Simulation summary

Fe4CoNi2Ir (P4/mmm) / r2SCAN / maximum magnetic moment on an individual atom 3.14 μB / saturation magnetization 1.97 T / Fermi-level spin polarization magnitude 62 % / energy gain of the FM state over the most stable alternative spin configuration 13 meV per magnetic atom
MnRhIr2Si2 (Pmn21) / r2SCAN / maximum magnetic moment on an individual atom 3.78 μB / saturation magnetization 0.58 T / Fermi-level spin polarization magnitude 48 % / energy gain of the FM state over the most stable alternative spin configuration 29.9 meV per magnetic atom